First-principles data

At the vdW-DF-C09 level, Hf3MoW2N6 (hafnium molybdenum tungsten nitride) [P-62m, hexagonal] (remark: doubtful: it includes the strain energy of another functional's geometry) shows a heat of formation of -1.26 eV atom⁻¹.
At the LAK level, ordered Mg0.25Zn0.75Cl2 [P1, triclinic] (remark: doubtful: it includes the strain energy of another functional's geometry) shows a heat of formation of -1.67 eV atom⁻¹.
In the lab, K2PdBr4 (P4/mmm) shows a formation enthalpy of -1.346 eV/atom. At the GGA-PBE level, K2PdBr4 (potassium palladium bromide) [P4/mmm, tetragonal] (remark: doubtful: it includes the strain energy of another functional's geometry) shows a heat of formation of -1.26 eV atom⁻¹.
At the rVV10 level, Sn2Ge2Se2TeS [Pm, monoclinic] shows a heat of formation of -0.32 eV atom⁻¹.
According to PET-MAD-S 1.6 (machine-learned potential), Al2Ga4P3As3 [P1, triclinic] has a heat of formation of -0.53 eV atom⁻¹.
According to GGA-PBEsol, Ni4As3Bi [Imm2, orthorhombic] has a heat of formation of -0.25 eV atom⁻¹.
At the GGA-PBEsol level, Ti2VN3 (titanium vanadium nitride) [I4/mmm, tetragonal] shows a heat of formation of -1.71 eV atom⁻¹.
At the GGA-PBEsol level, Al3GaPN3 [P63mc] (remark: doubtful: it includes the strain energy of another functional's geometry) shows a heat of formation of -1.02 eV atom⁻¹.
According to r²SCAN+rVV10, VOBr [Pmmn, orthorhombic] (remark: doubtful: it includes the strain energy of another functional's geometry) has a heat of formation of -2.10 eV atom⁻¹.
At the LAK level, Li3SbSe3 [R-3] (remark: doubtful: it includes the strain energy of another functional's geometry) shows a heat of formation of -0.89 eV atom⁻¹.
At the GGA-PBEsol level, Pt3Ni5Si8 (platinum nickel silicide) [Pm, monoclinic] (remark: doubtful: it includes the strain energy of another functional's geometry) shows a heat of formation of -0.63 eV atom⁻¹.
According to r²SCAN, SnGe2SiO8 [Pm, monoclinic] has a heat of formation of -2.02 eV atom⁻¹.
At the optB88-vdW level, ordered Si0.5Ge0.5O2 [Cmmm, orthorhombic] (remark: doubtful: it includes the strain energy of another functional's geometry) shows a heat of formation of -2.22 eV atom⁻¹.
At the PET-MAD-S 1.6 (machine-learned potential) level, Cd3Zn5S5Se3 [Cm] shows a heat of formation of -0.88 eV atom⁻¹.
At the MACE-MPA-0 (machine-learned potential) level, Ga4TeS3Se2 [P1, triclinic] shows a heat of formation of -0.56 eV atom⁻¹.
According to PBE+D3, an ultrathin sheet of ordered In0.5Ga0.5S [R3m, rhombohedral] (1L) (remark: doubtful: it includes the strain energy of another functional's geometry) has a heat of formation of -0.58 eV atom⁻¹.
At the GGA-PBE level, Ti3SnO8 (titanium tin oxide) [C222, orthorhombic] shows a heat of formation of -2.66 eV atom⁻¹.
At the rev-vdW-DF2 level, ordered ZnTe0.75Se0.25 [P-43m, cubic] (remark: doubtful: it includes the strain energy of another functional's geometry) shows a heat of formation of -0.47 eV atom⁻¹.
Experiment gives GeO2 (phase not stated) a formation enthalpy of -580 kJ/mol (298 K). According to GGA-PBE, GeO2 [P6_3/mmc, hexagonal] has a heat of formation of -1.47 eV atom⁻¹.
According to LDA, WMo3S5Se3 [Pm, monoclinic] (remark: doubtful: it includes the strain energy of another functional's geometry) has a heat of formation of -0.93 eV atom⁻¹.
According to SevenNet-l3i5 (machine-learned potential), an ultrathin sheet of SrBi2O4 (strontium bismuth oxide) has a heat of formation of -1.72 eV atom⁻¹.
At the r²SCAN level, TiSnS4 (titanium tin sulfide) [Imma, orthorhombic] (remark: doubtful: it includes the strain energy of another functional's geometry) shows a heat of formation of -0.94 eV atom⁻¹.
According to r²SCAN, Al2GaPAs2 [P1, triclinic] (remark: doubtful: it includes the strain energy of another functional's geometry) has a heat of formation of -0.60 eV atom⁻¹.
At the MACE-MPA-0 (machine-learned potential) level, Ni3Te2 (nickel telluride) [P2_1/m, monoclinic] shows a heat of formation of -0.19 eV atom⁻¹.
At the r²SCAN level, YSc5N6 (yttrium scandium nitride) [P2/m, monoclinic] shows a heat of formation of -2.15 eV atom⁻¹.
At the GGA-PBE level, In3P2Sb [C222] shows a heat of formation of -0.16 eV atom⁻¹.
At the vdW-DF-cx level, CdHgAsI [R3m, rhombohedral] (remark: doubtful: it includes the strain energy of another functional's geometry) shows a heat of formation of -0.27 eV atom⁻¹.
According to SevenNet-0+D3(BJ) (machine-learned potential), Ti2Si2N4SO [Cm, monoclinic] has a heat of formation of -1.50 eV atom⁻¹.
At the LDA level, BaSrHfZrO6 [P2/m, monoclinic] (remark: doubtful: it includes the strain energy of another functional's geometry) shows a heat of formation of -3.73 eV atom⁻¹.
At the GGA-PBE level, Ba3SrTaNbO9 [P3m1, trigonal] shows a heat of formation of -2.93 eV atom⁻¹.
According to RPBE, Ca2WMoO8 (calcium tungsten molybdenum oxide) [I-4, tetragonal] (remark: doubtful: it includes the strain energy of another functional's geometry) has a heat of formation of -2.44 eV atom⁻¹.
In the lab, CsCl (Pm-3m) shows a formation enthalpy of -443.04 kJ/mol (298 K). According to SevenNet-0 (machine-learned potential), α-CsCl [Pm-3m] has a heat of formation of -1.98 eV atom⁻¹.